Computed values

Formula  Symmetry  Theory  Remark  Enthalpy of mixing ΔH$_{mix}$ from the I41md end members NbN and TaN [meV/atom]
TaNbN$_{2}$  Pc  BLYP  doubtful: it includes the strain energy of another functional's geometry  -3.473
TaNb3N4  C2  RPBE  -  -2.954